First-principles data

When an Y-for-Sn substitution (YSn) in tetragonal rutile stannic oxide (spin-polarized, total moment 1 μB at charge state 0 and 0 μB at charge state -1) is calculated with DD-r2SCAN (remark: such barriers missed their lab check, and real ones can be far lower), the classical capture barrier from the configuration-coordinate curves (electron capture at charge 0) is 0.36 eV.

We ran rev-vdW-DF2 on the reaction O3* → O2* + O* on Ir(211) precovered with 1.8 CH2CHCH2 per nm² (1.09 nm² cell) (remark: not checked against measurements; a stray imaginary mode, so a lower structure may lie near; an adsorbed state may be short-lived; it may split as it lands) and found that its reaction energy (each species adsorbed separately) is -2.83 eV.

When an ordered monolayer of the phosphonic acid C7H9O3P (R-PO(OH)2 → RPO3H* + ½ H2, R = benzyl) on bare Ru(0001) surface (3.17 molecules/nm², 1 per cell) is calculated with rev-vdW-DF2 (remark: not checked against measurements), the reaction energy per molecule (from the uncoated surface and the gas, negative if favourable) is -2.45 eV, the reaction energy per area (from the uncoated surface and the gas, negative if favourable) is -7.8 eV/nm² and the work function of the uncoated surface is 5.38 eV.

We ran optB88-vdW//rev-vdW-DF2 on the dissociation of adsorbed Ni(PF3) into adsorbed Ni and adsorbed PF3 on the Al-terminated NiAl(100) surface (remark: this method puts whole depositions too far uphill) and found that its reaction energy (each species adsorbed separately) is -0.62 eV.